Computed values

Formula; Symmetry; System; lab value; Functional; Remark; Result
TaHf5CN5; P3m1; -; -; PET-OMAD-S (machine-learned potential); -; min. optical phonon freq. at Γ (imag. as negative) 70.34 cm^-1
YTlBr4; Cmmm; -; -; PET-OMAD-S (machine-learned potential); -; volume per atom 37.5 Å^3/atom
NbW2ReSe8; P3m1; -; -; DFT (r2SCAN); doubtful: it includes the strain energy of another functional's geometry; ΔEf -0.56 eV atom⁻¹
ordered Na0.5Li0.5BiO3; R3; -; -; DFT-PBE; -; ΔEf -1.19 eV atom⁻¹
Cd2HgSTe2; P3m1; -; -; r2SCAN0; -; theoretical Eg (direct) 1.563 eV
CaTi2O5; Pmmn; at 5 gigapascals; -; hybrid DFT (HSE06); -; theoretical E_gap 4.65 eV
Mn2Ni; I4/mmm; -; -; DFT-PBE; not the ground state; min. optical phonon freq. at Γ (imag. as negative) 160.2 cm^-1
6H-ZnS; -; -; ZnS (sphalerite, F-43m): formation enthalpy = -204.1 kJ/mol, or -1.058 eV/atom; DFT-PBEsol; -; ΔEf -0.82 eV atom⁻¹
ordered Zr0.5Ti0.5Si; P-6m2; -; -; DFT (LDA); doubtful; avg. Fermi velocity vF 3.905 10⁵ m/s
Ag2NiVF7; Imma; -; -; PBE+U; -; largest on-site spin moment 1.890 μB
ordered Sn0.25Ge0.25Si0.5O2; Pmmm; uniaxially strained by +2.4% along [010]; -; DFT (LDA); -; harmonic mean of the directional hole effective masses 1.460 mₑ
ordered Mg0.75Zn0.25O; R-3m; -; -; DFT-PBE; -; theoretical Eg (direct) 3.143 eV
Nb6AlSb; Pm-3; uniaxially strained by +0.5% along [111]; -; DFT-PBE; -; volume per atom 18.1 Å^3/atom
HfNbCSi; R3m; -; -; SevenNet-l3i5 (machine-learned potential); without LO-TO splitting; highest optical phonon frequency at Γ 543 cm^-1
CoCu; P3m1; -0.5% equibiaxial strain in (0001); -; DFT-PBE; -; theoretical E_gap 0.00 eV
Cd6S5Te; P3m1; -; -; revPBE; doubtful: the gap is so narrow that the bands may be crossed or inverted; theoretical Eg (direct) 0.020 eV
Ga-II; I-43d; -; -; WC; -; mean density of states in a window of roughly ±0.2 eV centred on EF 0.425 states/eV per atom
orthorhombic BaBr2; Pnma; -; -; DFT-PBEsol; -; static relative permittivity 10.9
K2BiSbF12; Cmmm; +3% uniaxial strain along [100], other dimensions held; -; PBE+D3(BJ); -; theoretical E_gap 3.36 eV
Al2ScN3; P3m1; +4.5% strain along [1-100], no Poisson relaxation; -; DFT-PBEsol; -; "harmonic mean of the directional hole effective masses 2.603 mₑ; strain-induced change in total energy 21.02 meV atom⁻¹; uniaxial stress σ (positive in tension) 12.54 GPa"
WS2; -; sheet; -; DFT-PBE; -; min. optical phonon freq. at Γ (imag. as negative) 286.9 cm^-1
TaTiSi2; Cmmm; -; -; DFT (LDA); -; "mean density of states in a window of roughly ±0.2 eV centred on EF 0.517 states/eV per atom; avg. Fermi velocity vF 4.512 10⁵ m/s"
HfZr3S8; P-4m2; -; -; SCAN; doubtful: it includes the strain energy of another functional's geometry; ΔEf -1.61 eV atom⁻¹
BaMnAu2; P4/mmm; -; -; DFT-PBE; -; magnetic moment per atom 1.05 μB/atom